Computed values

- H-terminated Si(110) (one H per top-layer Si atom), O atom (bonded to Ru, and to Si of the surface; one of 2 alike) of intact adsorbed RuO4, adsorbed at an areal density of 0.80/nm²: r2SCAN on r2SCAN+rVV10 geometries (remark: at best metastable, as a reacted form is lower; a bond of the surface opens; less sure, as electrons probably drifted into a level that the hole pulls down) Bader charge of O (with the core hole, counting its charge) -0.73 e, adsorbate's gain of Bader electrons with the core hole (which overstates the charge transfer) 0.30
- amine-functionalized monoclinic HfO2(001) bearing 3.8 bridging NH2 and 3.8 bridging OH groups per square nanometer, O atom (bonded to C) of intact adsorbed CO2, adsorbed at an areal density of 0.95/nm²: r2SCAN on r2SCAN+rVV10 geometries (remark: the surface is metastable, as it has a lower form; at best metastable, as a reacted form is lower) Bader charge of O (ground state) -1.21 e, Bader charge of O (with the core hole, counting its charge) -0.67 e, adsorbate's gain of Bader electrons with the core hole (which overstates the charge transfer) 0.31